DFT results

- CoNiGa2 [P4mm]: hybrid DFT (HSE06) (remark: doubtful: it includes the strain energy of another functional's geometry) configurational energy relative to the ordered P4/mmm structure containing 11% unlike pairs 58.82 meV atom⁻¹